compound & space group & method & density [g/cm³] & energy above competing phases [meV/atom] & cohesive energy [eV/atom] \\
\hline
CuHf$_2$O$_5$ & P2$_1$2$_1$2$_1$ & DFT (r2SCAN) & 8.59 & 130 & 6.77 \\